1. organosilicate glass (SiCOH) with one methyl group to each Si (modelled as Si22C22O33H66), reaction Si-O + HBr → Si-Br + H-O of one molecule with one Si-O bond, mean over 3 typical bonds: r²SCAN+rVV10 (remark: this method missed its lab check on reaction energies; the glass is a bond-switching model) energy of reaction from the separated gas molecule and glass, negative when energetically favored 0.44 eV
2. CH3CH2CH2(ads) → CH3CH2CH(ads) + H(ads) on the Rh(211) surface: optB88-vdW//rev-vdW-DF2 (remark: not checked against measurements) reaction energy at infinite separation of the adsorbed species -0.19 eV
3. dissociation of IrO(chd)* into IrO* and chd* on Ir(111), chd: 1,3-cyclohexadiene: RPBE//rev-vdW-DF2 (remark: this method puts whole depositions too far uphill) reaction energy at infinite separation of the adsorbed species -0.74 eV
4. BH2Cl(ads) → BH2(ads) + Cl(ads) on the Co(0001) surface: RPBE//rev-vdW-DF2 (remark: not checked against measurements) reaction energy at infinite separation of the adsorbed species -0.22 eV
5. *CH2OH → *CH2 + *OH on the Si-terminated (111) facet of NiSi2: rev-vdW-DF2 (remark: not checked against measurements) reaction energy at infinite separation of the adsorbed species -0.88 eV
6. HCO(ads) → CO(ads) + H(ads) on the Ru(10-15) surface: optB88-vdW//rev-vdW-DF2 (remark: not checked against measurements) reaction energy at infinite separation of the adsorbed species -0.72 eV
7. Cl atom transfer from adsorbed RuCl4 to the Al-terminated RuAl(100) surface, leaving RuCl3*: r²SCAN+rVV10//rev-vdW-DF2 (remark: this method puts whole depositions too far uphill; a bond is so stretched that an adsorbate may be little more than its pieces; may be bound too weakly, as this method favours another spin) reaction energy at infinite separation of the adsorbed species 0.02 eV
8. Al(CH2CHCH2)_ads → Al_ads + CH2CHCH2_ads on Al/Ir-terminated IrAl(110): rev-vdW-DF2 (remark: this method puts whole depositions too far uphill) reaction energy at infinite separation of the adsorbed species -0.18 eV
9. reaction Al(C2H5)(EtCp)* → Al(EtCp)* + C2H5* on Al/Ni-terminated NiAl(110): r²SCAN+rVV10//rev-vdW-DF2 (remark: this method puts whole depositions too far uphill) reaction energy at infinite separation of the adsorbed species -0.19 eV
10. the reaction Ta(CH3)3Cl2* + H* → Ta(CH3)2Cl2* + CH4* on N-terminated ε-TaN(10-11): optB88-vdW//rev-vdW-DF2 (remark: this method puts whole depositions too far uphill) reaction energy at infinite separation of the adsorbed species -0.22 eV
11. Si(100)-(2×1), with one H on each dimer atom, etch step (*Si)Si(OH)3 + OH(g) → *Si• + Si(OH)4(g) (OH• breaking the last Si-Si back bond; once the site has reacted with 2 H2O), 1.18 nm² cell: rev-vdW-DF2//r²SCAN+rVV10 (remark: not checked against measurements) ΔE_rxn (separated reactants → separated products) -3.15 eV
12. fluorinated α-Al2O3(0001) with 15.3×10¹⁴ F/cm², ligand transfer F* + TiCl4 → Cl* + TiFCl3, which hands Cl to a top Al atom (originally bonded to 3 O and 3 F), A = 1.37 nm² per surface cell: RPBE//r²SCAN+rVV10 (remark: not checked against measurements; a surface atom is also pulled from its site) final-state energy before desorption, relative to the separated reactants 2.23 eV
13. H-covered Ge(001)-2×1, reaction H(g) + H* → H2(g) (abstraction by a radical) at a surface Ge atom, 2.56 nm² cell: HSE06-D3(BJ)//r²SCAN+rVV10 with a ωB97M-V cluster correction (remark: not checked against measurements) ΔE_rxn from the separated reactants to the separated products -1.45 eV, product-complex energy relative to the separated reactants (products adsorbed, not yet desorbed) -1.48 eV, ΔE_des of the gaseous product 0.03 eV
14. reaction Al(dmap)* → Al* + dmap* on Cu(111), dmap: 1-dimethylamino-2-propoxide: optB88-vdW//rev-vdW-DF2 (remark: this method puts whole depositions too far uphill) reaction energy at infinite separation of the adsorbed species 1.74 eV
15. bare tungsten(110), reaction Hf(NMe2)4 → Hf(NMe2)3* + NMe2* (Hf(NMe2)4 = tetrakis(dimethylamido)hafnium) at a full inhibitor layer of iodoethane (bound by EtI → C2H4* + I* + ½ H2; 2.7 per nm²), slab cell with a surface area of 1.48 nm²: r²SCAN+rVV10 (remark: not checked against measurements; the inhibitors move aside, over an unknown barrier) E(adsorbed products) − E(separated reactants) -0.59 eV
16. amorphous InGaZnO4 surface with an OH density of 6.9 nm⁻², reaction O-H* + HfCl4 → O-HfCl3* + HCl at a full inhibitor layer of butanethiol (bound by BuSH + OH* → C4H9S* + H2O; 5.2 per nm²), slab cell with a surface area of 1.16 nm²: rev-vdW-DF2//r²SCAN+rVV10 (remark: not checked against measurements; one patch of a glass that a learned potential made; the slab has a lower form) ΔE_rxn (separated reactants → separated products) -0.37 eV
17. the reaction WOI4* → WI4* + O* on Si-terminated tetragonal WSi2(112): r²SCAN+rVV10//rev-vdW-DF2 (remark: this method puts whole depositions too far uphill; the surface itself rearranges) reaction energy at infinite separation of the adsorbed species -0.16 eV
18. the reaction SiCl2CH2CHCH2* → CH2CHCH2* + SiCl2* on Si-terminated IrSi(011) (axes b < a < c): r²SCAN+rVV10//rev-vdW-DF2 (remark: not checked against measurements) reaction energy at infinite separation of the adsorbed species -0.41 eV
19. α-cristobalite SiO2(101) slab with 4.9 single Si–OH groups per square nanometer of surface, reaction O-AlBr2* + H → O-AlBr* + HBr (ligand's removal by a hydrogen atom; following O-H* + AlBr3 → O-AlBr2* + HBr; the grafted Al is bonded to one O and one OH of the surface), lateral cell size 1.63 nm²: RPBE//r²SCAN+rVV10 (remark: not checked against measurements) ΔE_rxn (separated reactants → separated products) 0.44 eV, reaction energy ΔE from non-interacting reactants to adsorbed products, desorption not included 0.44 eV, energy required to desorb the gaseous product 0.00 eV
20. AlH2* + CoCl2* → AlH2Cl* + CoCl* step on the (110) surface of CoAl with mixed Al/Co termination: r²SCAN+rVV10//rev-vdW-DF2 (remark: this method puts whole depositions too far uphill; the energy of spin polarization is rev-vdW-DF2's; the program warned about an electronic state; the slab's lower magnetic state isn't used) reaction energy at infinite separation of the adsorbed species -0.96 eV
21. SiH3CH3(ads) → CH3(ads) + SiH3(ads) on PtSi(011) with Si termination, axes b < a < c: r²SCAN+rVV10//rev-vdW-DF2 (remark: not checked against measurements) reaction energy at infinite separation of the adsorbed species -1.71 eV
22. reaction CCHCHCHC* + O* → CCHCCHC* + OH* on the Ni(111) surface: rev-vdW-DF2 (remark: not checked against measurements) reaction energy at infinite separation of the adsorbed species 0.90 eV
23. adsorbate-free Mo(110), reaction Cl* + H* → HCl (ligand's removal by adsorbed hydrogen; following HCl → Cl* + H*), lateral cell area of 1.12 nm²: rev-vdW-DF2//r²SCAN+rVV10 (remark: not checked against measurements) ΔE to the non-interacting products (reaction energy) 2.84 eV
24. surface reaction H2O(ads) + I(ads) → HI(ads) + OH(ads) on Si-terminated hexagonal MoSi2(10-11): optB88-vdW//rev-vdW-DF2 (remark: not checked against measurements; the surface itself rearranges) reaction energy at infinite separation of the adsorbed species 0.38 eV
25. reaction Mo((CH3)3CN)2(N(CH3)2)* → Mo((CH3)3CN)(N(CH3)2)* + (CH3)3CN* on Si-terminated Mo3Si(110): rev-vdW-DF2 (remark: this method puts whole depositions too far uphill) reaction energy at infinite separation of the adsorbed species -0.65 eV
26. Al(N(CH3)2)I(ad) → AlI(ad) + N(CH3)2(ad) (γ-TiAl(110) slab, Al termination): rev-vdW-DF2 (remark: this method puts whole depositions too far uphill) reaction energy at infinite separation of the adsorbed species 0.43 eV
27. the reaction CH3C(C)CH* → CH3CCH* + C* on Al/Sc-terminated Al3Sc(111): RPBE//rev-vdW-DF2 (remark: not checked against measurements; an adsorbed atom has sunk below the surface) reaction energy at infinite separation of the adsorbed species 0.15 eV
28. a-Ta2O5, reaction Ta-O + NH3 → Ta-NH2 + H-O of one molecule with one Ta-O bond, for one 2.04 Å Ta–O bond chosen for its low-energy transition state, attacked Ta coordinated by 6 O, leaving O by 2 Ta, Ta–O–Ta angle 110°: r²SCAN+rVV10 (remark: this method missed its lab check on reaction energies; a learned potential made the glass; other bonds change too; the search is unsure in glasses with a metal; the attacked bond doesn't fully break) energy of reaction from the separated gas molecule and glass, negative when energetically favored -0.08 eV
29. reaction Ni(CH2CCH2)(Cp)* → Ni(Cp)* + CH2CCH2* on Ni-terminated δ-Ni2Si(100) (axes b < a < c): rev-vdW-DF2 (remark: this method puts whole depositions too far uphill) reaction energy at infinite separation of the adsorbed species -0.10 eV
30. amorphous WO3 with 4.1 × 10¹⁴ OH/cm² (model of W native oxide), reaction O-H* + SiMe2(NMe2)2 → O-SiMe2(NMe2)* + HNMe2 (with further changes of bonds; SiMe2(NMe2)2 = bis(dimethylamino)dimethylsilane), slab cell with a surface area of 1.46 nm²: r²SCAN+rVV10 (remark: not checked against measurements; one patch of a glass that a learned potential made; other bonds change too) E(adsorbed products) − E(separated reactants) -2.17 eV, ΔE_rxn (separated reactants → separated products) -1.66 eV, gaseous product desorption energy 0.50 eV
31. a-Y2O3, reaction Y-O + HF → Y-F + H-O of one molecule with one Y-O bond, one scissile bond of 2.32 Å selected for a low-lying transition state, with 6 O around the target Y and 3 Y around the leaving O, whose other bonds are at 96° and 131° to it: r²SCAN+rVV10 (remark: this method missed its lab check on reaction energies; a learned potential made the glass; other bonds change too; the search is unsure in glasses with a metal; the molecule falls apart with no barrier) energy of reaction from the separated gas molecule and glass, negative when energetically favored -2.13 eV
32. decomposition of chemisorbed or physisorbed Ti(NH3)I to surface-bound Ti(NH2)I and H on N/Ti-terminated TiN(100): optB88-vdW//rev-vdW-DF2 (remark: this method puts whole depositions too far uphill) reaction energy at infinite separation of the adsorbed species -0.85 eV